* p(2×1)-O/Mo(110) (0.5 ML, threefold hollow), surface Mo atom (bonded to 2 O and 10 Mo, and to S of the adsorbate; 1.1 Å below the adsorbate-free surface's top heavy atom) beside reacted EtSH (split into C2H5S (on Mo) and H (on Mo)), adsorption density 0.89 nm⁻²: r2SCAN+rVV10 (remark: other products may be lower) smallest bonded Mo–O distance 2.06 Å, maximum Mo–O bond length 2.07 Å, min. Mo-Mo bond distance 2.69 Å, longest Mo–Mo bond length 3.18 Å, bond length between surface Mo and adsorbate S 2.49 Å